rhombohedral AsHgP (R3m)
functional: MACE-MPA-0+D3(BJ) (machine-learned potential)
elastic constant C44: 4.28 GPa
Poisson's ratio (Hill average): 0.300